Calculated properties

PBE run on ordered InCl0.5I0.5 [C2/m] finished: m_e* = 0.20 m_e
r2SCAN run on MgZnSnGeO6 [R3] finished: m_e* = 0.28 m_e
r2SCAN run on CsAlS2 [C2/c] finished: m_e* = 0.34 m_e
r²SCAN+rVV10 run on Sn2BiNbO6 [R3] finished: m_e* = 1.06 m_e
rVV10 run on ScSnGeSbSe5 [P3m1] finished: m_e* = 0.55 m_e
r2SCAN run on ZrSnGeSiO8 [P-1] finished: m_e* = 0.38 m_e
rev-vdW-DF2 run on Sn2Ge2S3Te [Pm] finished: m_e* = 0.38 m_e
PBEsol run on Na2ZrSe3 [P-1] finished: m_e* = 0.86 m_e
rSCAN run on PbI2 [Cmce], 2D sheet, 3 layers thick finished: m_e* = 0.26 m_e
PBE run on Ga2Al2BiAs3 [Fmm2] finished: m_e* = 0.03 m_e
LDA run on NaLiNb2O6 [R3m] finished: m_e* = 0.74 m_e
LDA run on InBr [Cmcm], 2D sheet, 2 layers thick finished: m_e* = 0.21 m_e
r2SCAN run on AlInGa2Sb4 [P-42m] finished: m_e* = 0.04 m_e
rev-vdW-DF2 run on Hf2ZrTiN4Br4 [Fmm2], 2D sheet, 2 layers thick finished: m_e* = 0.34 m_e
optB88-vdW run on BaScAlB2O7 [R3] finished: m_e* = 0.58 m_e
PBE run on TlInV2O6 [R3] finished: m_e* = 3.07 m_e
rev-vdW-DF2 run on WS2 [P6_3/mmc], 2D sheet, 3 layers thick finished: m_e* = 0.56 m_e
PBE run on Na3Li3Cl4I2 [P2/m] finished: m_e* = 0.40 m_e
PBEsol+D3(BJ) run on AsSbI6 [R3], 2D sheet, 1-layer finished: m_e* = 0.38 m_e
PBE+D3(BJ) run on SiGeCO2 [C222_1] finished: m_e* = 0.53 m_e
LDA run on SnGeSe2 [Pmc21], sheet, 3 layers finished: m_e* = 0.37 m_e
PW91 run on Ge3SnSi2N8 [Pm] finished: m_e* = 0.31 m_e
PBEsol run on CdMgZn2Te4 [Pm] finished: m_e* = 0.10 m_e
PBEsol run on Y5In3O12 [P1] finished: m_e* = 0.41 m_e
PBE run on Li4H3O3Br [P2_1/m] finished: m_e* = 0.55 m_e
r²SCAN+rVV10 run on BN [P-6m2], sheet, 2 layers finished: m_e* = 0.48 m_e
LDA run on ordered Si1.5Ge1.5N4 [C2] finished: m_e* = 0.54 m_e
PBE run on BaSr2Ti3O9 [P-3m1] finished: m_e* = 0.59 m_e
LDA run on Cs2Pb2Cl3IBr2 [Pmm2] finished: m_e* = 0.25 m_e
LDA run on ordered AlAs0.5P0.5 [P2_1/m] (remark: doubtful) finished: m_e* = 0.18 m_e
vdW-DF-cx run on LaYCl6 [P-6] finished: m_e* = 4.45 m_e
rev-vdW-DF2 run on SnGeBi4Te8 [C2/m], 2D sheet, 2 layers thick finished: m_e* = 0.10 m_e